a single Pd adatom at a close-packed step of V(110); RPBE (remark: the program warned about an electronic state); energy at the step's foot relative to the terrace -0.331 eV
a single Co adatom at an A step (with a square microfacet) of Ag(111); GGA-PBEsol; energy at the step's foot relative to the terrace -0.766 eV
single zinc adatom at the B-type step edge, with its triangular microfacet, on copper (111); GGA-PBEsol; energy at the step's foot relative to the terrace -0.619 eV
isolated Mg adatom at the A step of stepped Hf(0001) (square microfacet); GGA-PBEsol; energy at the step's foot relative to the terrace -0.376 eV
a single Zr adatom at an A step (with a square microfacet) of Re(0001); r²SCAN+rVV10; energy at the step's foot relative to the terrace -1.156 eV
isolated Ir adatom at the A step of stepped Au(111) (square microfacet); GGA-PBEsol (remark: the adatom is metastable, as it's lower once it enters or rearranges the surface); energy at the step's foot relative to the terrace -1.434 eV
isolated Cr adatom at the A step of stepped Co(0001) (square microfacet); r²SCAN+rVV10 (remark: functionals disagree on its spin); energy at the step's foot relative to the terrace -0.619 eV
a single Cu adatom at an A step (with a square microfacet) of Os(0001); RPBE; energy at the step's foot relative to the terrace -0.800 eV
single titanium adatom at the B-type step edge, with its triangular microfacet, on iridium (111); r²SCAN+rVV10 (remark: the program warned about an electronic state); energy at the step's foot relative to the terrace -0.708 eV
Zn monomer at a close-packed step on Mo(110); r²SCAN+rVV10 (remark: the slab's magnetism may be an artefact); energy at the step's foot relative to the terrace -0.676 eV
a single Al adatom at an A step (with a square microfacet), with Mg in every second site of its edge, of Al(111); RPBE (remark: the adatom is metastable, as it's lower once it enters or rearranges the surface; the added element's arrangement is assumed); energy at the step's foot relative to the terrace -0.565 eV
In monomer at a close-packed step on Ta(110); r²SCAN+rVV10 (remark: the program warned about an electronic state; the slab's magnetism may be an artefact); energy at the step's foot relative to the terrace -0.815 eV